First-principles data

AgMg2Ca [#63]; r²SCAN; hyperbolic bandwidth 0.00 eV; avg. Im ε_inter for λ from 800 to 2500 nm 35